## trigonal ordered BeCd0.5Zn0.5O2 (No. 156)
AM05 results
electron effective mass: 0.31 electron masses

## K2Al2Se3S (P1)
DFT (PBEsol) results
electron effective mass: 0.32 electron masses

## trigonal InSiCN (No. 156)
HSE06 hybrid DFT results
electron effective mass: 0.25 electron masses

## triclinic NaCuHgGeSSe3 (No. 1)
TASK results
electron effective mass: 0.16 electron masses

## monoclinic ordered In0.5Al0.25Ga0.25Se (No. 8)
HSE06 hybrid DFT results
electron effective mass: 0.28 electron masses

## monoclinic Sr2Y2O5 (No. 12)
DFT (PBEsol) results
remark: doubtful: two programs disagree under PBEsol
electron effective mass: 0.42 electron masses

## rhombohedral SbGaSSe2 (No. 160)
r2SCAN meta-GGA results
electron effective mass: 0.21 electron masses

## tetragonal ordered AlP0.5As0.25Sb0.25 (No. 121)
r2SCAN meta-GGA results
electron effective mass: 0.28 electron masses

## LiRuCl6 (P-1)
r2SCAN meta-GGA results
remark: doubtful
electron effective mass: 1.34 electron masses

## BaW2Se6 (C2/m)
HISS+SOC results
remark: doubtful
electron effective mass: 0.56 electron masses

## Cs2SrMgI2Br4 (I4/mmm)
DFT (PBEsol) results
electron effective mass: 0.29 electron masses

## Sr2ScNbO6 (Fm-3m)
vdW-DF2 results
electron effective mass: 0.67 electron masses

## monoclinic InGa2BAs2P2 (No. 8)
r²SCAN+D3(BJ)-ATM+SOC results
electron effective mass: 0.14 electron masses

## RbAgZnS2 (C2/c)
DFT (PBEsol) results
electron effective mass: 0.19 electron masses

## trigonal CsYCdI6 (No. 149)
HSE06 hybrid DFT results
electron effective mass: 0.68 electron masses

## cubic TiRuAl2 (No. 216)
DFT (PBEsol) results
electron effective mass: 0.42 electron masses

## Al3Ga5P3As4Sb (Pm)
PBEsol+D3 results
electron effective mass: 0.08 electron masses

## orthorhombic Al2S2Se (No. 44)
DFT-LDA results
electron effective mass: 0.37 electron masses

## rhombohedral ordered Hf0.25Zr0.75Cl2 (No. 160)
r²SCAN+rVV10 results
electron effective mass: 0.72 electron masses

## rhombohedral PbGeSeTe (No. 160)
DFT (PBEsol) results
electron effective mass: 0.15 electron masses

## monoclinic InSb3STe5 (No. 8)
optB88-vdW results
remark: doubtful: the gap is so narrow that the bands may be inverted
electron effective mass: 0.22 electron masses

## tetragonal NaLaSnO4 (No. 129)
DFT (PBEsol) results
electron effective mass: 0.40 electron masses

## Ca2OPo (P4/nmm)
GAM results
electron effective mass: 0.34 electron masses

## SrMgS2O8 (P-3m1)
DFT (PBEsol) results
electron effective mass: 0.52 electron masses

## Y4AsN3 (Pm-3m)
HSE06 hybrid DFT results
remark: doubtful: the gap is so narrow that the bands may be inverted
electron effective mass: 0.10 electron masses

## monoclinic TlAlPAs (No. 8)
MVS results
electron effective mass: 0.15 electron masses

## rhombohedral CaSnTe2 (No. 166)
r2SCAN meta-GGA results
electron effective mass: 0.22 electron masses

## orthorhombic ScAl2N3 (No. 44)
r2SCAN meta-GGA results
electron effective mass: 0.53 electron masses

## rhombohedral ordered MgS0.25Se0.5Te0.25 (No. 160)
HSE06 hybrid DFT results
electron effective mass: 0.22 electron masses

## trigonal InGaAlAs3 (No. 156)
TASK results
electron effective mass: 0.09 electron masses

## In5As3S3 (Pmm2)
HSE12 results
electron effective mass: 0.12 electron masses

## InGa4PAs4 (R3m)
HSEsol results
electron effective mass: 0.07 electron masses